- Hf2InC MAX phase [P63/mmc], r2SCAN structure: LAK + Boltzmann transport with a constant relaxation time (remark: the same calculation in r2SCAN missed its lab check on Hall coefficients for a constant mean free path; the mean Hall coefficient's sign depends on the scattering that is assumed; so anisotropic that a polycrystal's value can lie far from the mean) ordinary RH at 295 K (H ∥ a, low-field limit, negative if electron-like) -5.45 ×10⁻¹⁰ m³/C, 295 K low-field ordinary Hall coefficient (B along c, electrons negative, holes positive) 1.64 ×10⁻¹⁰ m³/C, direction-averaged ordinary low-field Hall coefficient RH at 295 K (negative for electrons) -3.09 ×10⁻¹⁰ m³/C